Within HSE06 hybrid DFT, Al on Hf's site next to a vacancy of O in monoclinic HfO2 [P21/c] (on the O site with 3 Hf neighbours at a mean 2.08 Å, net spin 1 μB at charge +2 and 0 μB at charge +1, in a metastable form at charge +1) (remark: the host also self-traps holes; such barriers missed their lab check, and real ones can be far lower) is found to have a classical capture barrier from the configuration-coordinate curves (hole capture at charge +1) of 0.14 eV.